Simulation summary

crystal  symmetry  case  theory  remark  result  observed
InAlN₂  Cm  substitutional Zn impurity at the Al site (Zn(Al)) (site 2 of 3), site fraction 1/8  HSE06  -  computed widest band gap in the vicinity of the Fermi level 2.083 eV; computed HOMO-LUMO gap 0.000 eV  Al0.5In0.5N (alloy, wurtzite, P63mc): optical gap = 2.56 eV (film, sputtered on sapphire, degenerate n-type 10^20-10^21 cm-3, Burstein-Moss shifted)
Mg2Al3B10  P6/mmm  P substituting for B (site 2 of 3), 2.5% P  SCAN+rVV10  -  electronic density of states near the Fermi level (within about 0.4 eV) 0.097 states/eV per atom  -
Ga3Al4As7  I-4m2  In substituting for Ga (site 1 of 2), 1 in 6  HSE06  -  computed widest band gap in the vicinity of the Fermi level 1.911 eV; computed HOMO-LUMO gap 1.911 eV  -
ZrRh3Ge2  P63/mmc  (10-10) surface, 3.7 Å film  vdW-DF3-opt1  -  workfunction 4.75 eV  -
PdAl₂  Fm3̄m  substitutional Pb impurity at the Al site (Pb(Al)), 6.25% Pb substitution  HSE06  -  electronic density of states near the Fermi level (within about 0.4 eV) 0.334 states/eV per atom  -
(010)-oriented InGa₃AlSb₅ surface  Cm  4.4 Å thick film  HSE06  -  computed direct band gap 1.831 eV  -
Mg₆RhIn₂  P31m  substitutional Ga impurity at the In site (Ga(In)), site fraction 1/12  PBEsol  doubtful  electronic density of states near the Fermi level (within about 0.4 eV) 0.375 states/eV per atom  -
BaMgS₂  -  (001)-oriented slab, film thickness ~9 Å, plane indexed on the ordered lattice, Sr replacing the outermost Ba atoms  PBEsol  -  conduction band minimum below the vacuum level 2.31 eV  -
Bi₃SbTe₆  P2₁/m  -  r2SCAN  -  polycrystalline transverse sound velocity 1.039 km s⁻¹; Debye temperature ΘD from the average sound velocity 104.1 K  -
ZrTi3Te8  R-3m  -  rVV10  -  V/N 29.7 A^3/atom  -
(100)-oriented SrAg₂Zn₂ surface  P4/nmm  6.7 Å thick film  PET-OMat-S (machine-learned potential)  -  surface energy σ 0.62 J/m2  -
Pr2Pt2In  -  (100) film, about 8 Å thick  PBEsol  -  workfunction 2.85 eV  -